Simulation summary

[r2SCAN ΔSCF on r2SCAN+rVV10 geometries] OH/H-terminated Ge(100)-(2×1) (one of each per dimer, all OH on the same side of the dimer row), surface Ge atom (bonded to 3 Ge, and to Cl of the adsorbate; 1.7 Å below the adsorbate-free surface's top heavy atom) beside reacted HCl (split into Cl (on Ge) and H2O (with OH from the slab, with no bond to the surface)), θ = 0.78 nm⁻² (remark: a 3p hole stands in for the 3d one; other products may be lower): Ge 3d5/2 BE (vs. E_vac of the adsorbate-free surface, one-point calibration to experiment) = 34.50 eV, Ge 3d5/2 relative binding energy (substrate line set to zero) = 0.66 eV, initial-state component of the Ge 3d5/2 binding energy shift with respect to the substrate line = 0.50 eV, screening component of the substrate-referenced germanium 3d5/2 binding-energy shift = 0.16 eV